DFT results

- Ge$_2$SbAuTe$_5$(11-20) surface (space group P3m1), 6.3 Å thick film: DFT-LDA (remark: doubtful: it includes the strain energy of another functional's geometry) surface energy σ 0.51 J m⁻²
- Co(001) surface (space group Fm-3m), 19.3 Å thick film: PET-OMat-S (machine-learned potential) surface energy σ 2.60 J m⁻²; vs measured: Co (Fm-3m): mean surface energy = 2.282 J/m² (high temperature, near melting point)
- Co$_2$Cu$_3$ intermetallic (space group Immm), (001) facet, 6.1 Å thick film: PET-OMat-S (machine-learned potential) surface energy σ 1.80 J m⁻²
- VSiC$_2$(11-20) surface (space group R3m), 7.7 Å thick film: DFT-LDA (remark: doubtful: it includes the strain energy of another functional's geometry) surface energy σ 2.57 J m⁻²
- Ru$_2$Pt intermetallic (space group Immm), (001) facet, 4.1 Å thick film: GGA-PBE (remark: doubtful: it includes the strain energy of another functional's geometry) surface energy σ 2.96 J m⁻²
- AlB2-type Al$_2$Th(11-20) surface, 6.6 Å thick film: SevenNet-l3i5 (machine-learned potential) surface energy σ 1.19 J m⁻²
- rutile VO$_2$(100) surface (space group P4$_2$/mnm), 9.1 Å thick film: GGA-PBEsol surface energy σ 0.70 J m⁻²
- SnGeSeTe(11-20) surface (space group R3m), 4.2 Å thick film: r2SCAN meta-GGA surface energy σ 0.19 J m⁻²
- NiTeSe(11-20) surface (space group P3m1), 7.5 Å thick film: PET-OMat-S (machine-learned potential) surface energy σ 0.59 J m⁻²
- lanthanum titanium germanide (LaTiGe$_2$) (space group Cmcm), (001) facet, 6.2 Å thick film: PET-OMat-S (machine-learned potential) surface energy σ 1.17 J m⁻²
- ordered Hf$_{0.5}$Ti$_{0.5}$N(110) surface (space group P4/mmm), 10.9 Å thick film: PW91 (remark: doubtful: it includes the strain energy of another functional's geometry) surface energy σ 1.23 J m⁻²
- GaVC2(10-10) slab (space group P63mc), 14.3 Å thin film: MACE-MPA-0 (machine-learned potential) surface energy σ 1.46 J m⁻²
- γ′-GaNi$_3$(111) surface, 6.2 Å thick film: PET-OMat-S (machine-learned potential) surface energy σ 1.65 J m⁻²
- MoTiCS(11-20) surface (space group P-6m2), 4.8 Å thick film: PET-OMat-S (machine-learned potential) surface energy σ 1.66 J m⁻²
- MnAu2 (space group I4/mmm), (001) surface, 8.7 Å film: DFT-LDA surface energy σ 2.15 J m⁻²
- Ti$_2$AuCu intermetallic (space group P4mm), (110) facet, 9.0 Å thick film: PET-OMAD-S (machine-learned potential) surface energy σ 1.77 J m⁻²